Computed values

## rhombohedral Ta7Fe6 intermetallic (space group R-3m, no. 166), (10-11) surface, 12.5 Å film
PBEsol results
work function: 4.3 eV

## HfZrTiS6 (hafnium zirconium titanium sulfide), chlorine dopant on a sulfur site (next to 2 Hf and 1 Zr) in a sheet, 8.33% Cl
r2SCAN results
remark: doubtful
work function: 5.4 eV

## rhombohedral La2Pd6P (lanthanum palladium phosphide) (space group R-3m, no. 166), (0001) surface, 5.7 Å film
rev-vdW-DF2 results
work function: 4.6 eV

## LaGa3 (space group C2/m), (001) surface, 13.9 Å film
r2SCAN+SOC results
work function: 3.9 eV

## YAg2In, (110) film, about 10 Å thick, with Au for the outermost Ag
HSE06 results
work function: 3.7 eV

## tetragonal HfTaNb intermetallic (space group I4mm, no. 107), (100) surface, 6.7 Å film
HISS results
work function: 3.4 eV

## Hf2ZnSi (hafnium zinc silicide), (010)-oriented film, about 9 Å thick (on the ordered crystal's own axes)
HSE03 results
work function: 4.0 eV

## orthorhombic SrZnGa intermetallic (space group Imm2, no. 44), (100) surface, 6.9 Å film
r2SCAN results
work function: 3.2 eV

## orthorhombic Cs2PdAuO4 (cesium palladium gold oxide) (space group Amm2, no. 38), (010) surface, 5.2 Å film
r2SCAN results
work function: 3.0 eV

## tetragonal Ti2CuH2 (titanium copper hydride) (space group I4/mmm, no. 139), (100) surface, 4.7 Å film
PBEsol results
work function: 3.7 eV

## MgNi5 intermetallic, (010)-oriented film, about 11 Å thick, with Pd for the outermost Ni
mBEEF results
remark: doubtful
work function: 4.9 eV

## tetragonal Zr2NbIn intermetallic (space group P4/mmm, no. 123), (110) surface, 9.9 Å film
HSE12s+SOC results
work function: 4.4 eV

## TiZn3 intermetallic, (0001)-oriented film, about 8 Å thick
SCAN+rVV10 results
work function: 4.1 eV

## Hf2SSe3, arsenic dopant on a sulfur site in a sheet, 25% As
r2SCAN results
remark: doubtful
work function: 6.1 eV

## tetragonal CoPtCuAl5 intermetallic (space group P4mm, no. 99), (110) surface, 10.0 Å film
r2SCAN results
work function: 4.7 eV

## orthorhombic V5Ge (vanadium germanide) (space group Cmmm, no. 65), (010) surface, 18.4 Å film
HSE06 results
work function: 4.9 eV

## tetragonal BaMgZnGa2 intermetallic (space group I-4m2, no. 119), (100) surface, 9.1 Å film
PBEsol results
work function: 3.3 eV

## BaNiGa2 (space group Cmcm), (001) surface, 3.5 Å film
PBEsol results
work function: 3.4 eV

## Au3CuIn2Sn6 (space group P-3m1), (10-10) surface, 3.8 Å film
HSE06 results
work function: 4.3 eV

## orthorhombic VIr2Al8 intermetallic (space group Immm, no. 71), (001) surface, 16.6 Å film
r2SCAN results
work function: 4.7 eV

## Ag3Zn3Al (space group P63/m), (0001) surface, 4.4 Å film
r2SCAN results
work function: 4.3 eV

## orthorhombic Sc2ZrCoCu2Al3 (space group Amm2, no. 38), (010) surface, 22.6 Å film
r2SCAN results
work function: 3.3 eV

## tetragonal ZrAuCu intermetallic (space group I4mm, no. 107), (100) surface, 6.8 Å film
PBEsol results
work function: 3.9 eV

## tetragonal Co2NiAg intermetallic (space group I4/mmm, no. 139), (100) surface, 3.6 Å film
PBEsol results
work function: 4.6 eV